DFT results

γ-Co2SiO4, temperature: 300 K | r2SCAN+U | phonon frequency below which 50% of the heat is carried for a grain size of 100 nm 121 1/cm | phonon frequency below which 90% of the heat is carried for a grain size of 100 nm 286 1/cm
ZnMg2F6 in P-3m1, temperature: 300 K | r²SCAN | phonon frequency below which 50% of the heat is carried for a grain size of 100 nm 84 1/cm | phonon frequency below which 90% of the heat is carried for a grain size of 100 nm 239 1/cm
double perovskite ScSr2SbO6 in P21/c, temperature: 300 K | r²SCAN | phonon frequency below which 50% of the heat is carried for a grain size of 100 nm 86 1/cm | phonon frequency below which 90% of the heat is carried for a grain size of 100 nm 349 1/cm
Sr5N2Se2 in C2/m, temperature: 300 K | r2SCAN+rVV10 | phonon frequency below which 50% of the heat is carried for a grain size of 100 nm 57 1/cm | phonon frequency below which 90% of the heat is carried for a grain size of 100 nm 173 1/cm
Ba2CuWO6 in I4/mmm, at 600 K | r²SCAN | phonon frequency below which 50% of the heat is carried for a grain size of 100 nm 85 1/cm | phonon frequency below which 90% of the heat is carried for a grain size of 100 nm 351 1/cm
Cd4Te2SeS in I-42m, temperature: 300 K | r2SCAN+rVV10 | phonon frequency below which 50% of the heat is carried for a grain size of 100 nm 32 1/cm | phonon frequency below which 90% of the heat is carried for a grain size of 100 nm 87 1/cm
PdCsTe in C2/m, temperature: 300 K | r2SCAN+rVV10 | phonon frequency below which 50% of the heat is carried for a grain size of 100 nm 31 1/cm | phonon frequency below which 90% of the heat is carried for a grain size of 100 nm 152 1/cm
InCuSe2 in P-4m2, temperature: 300 K | r2SCAN+rVV10 | phonon frequency below which 50% of the heat is carried for a grain size of 100 nm 43 1/cm | phonon frequency below which 90% of the heat is carried for a grain size of 100 nm 92 1/cm